{"compound": "Ru growth on Ru(10-11) by thermal ALD, half-cycle A: Ru(tmm)(CO)3, half-cycle B: O2", "system": "doses: 10 Pa for 2 s then 100 Pa for 10 s, with 5 s purges, tmm: trimethylenemethane", "method": "a mean-field microkinetic model on optB88-vdW//rev-vdW-DF2 (worse than guessing on published processes)", "remark": "this model missed its lab check; the model has no sink for the precursor's carbon, so any that stays limits growth; saturation is unsure, as dense layers rebuild the surface; self-limited growth", "net Ru gain per ALD cycle at a substrate temperature of 100 °C [atoms/nm²]": 3.3, "net Ru gain per ALD cycle at a substrate temperature of 200 °C [atoms/nm²]": 3.9, "net Ru gain per ALD cycle at a substrate temperature of 300 °C [atoms/nm²]": 4.4, "net Ru gain per ALD cycle at a substrate temperature of 400 °C [atoms/nm²]": 5.8}